DFT results

HSE06 gives the point defect Si_{Hf} in a-HfSiO₄ (site-averaged) (remark: this method failed its lab check; a learned potential made the glass; the carrier often lies away from the defect) a charge-state transition level (+/0) referenced to the VBM of 0.76 eV, a charge-state transition level (+/0) under the CBM of 5.18 eV, a charge-state transition level (0/−) referenced to the VBM of 5.47 eV, a charge-state transition level (0/−) under the CBM of 0.47 eV, a charge-state transition level (−/2−) referenced to the VBM of 4.96 eV and a charge-state transition level (−/2−) under the CBM of 0.97 eV.